Calculations on CaCuAuGeS4 (C2) with PET-OMAD-S+D3(BJ) (machine-learned potential) yield a Hill shear modulus of 18.43 GPa, an E_Hill of 49.96 GPa, a ν (Hill average) of 0.356, a longitudinal sound velocity v_l (polycrystalline) of 3.879 km s⁻¹, a v_t (polycrystal) of 1.835 km s⁻¹ and a Debye temperature Θ_D from the average sound velocity of 230.3 K.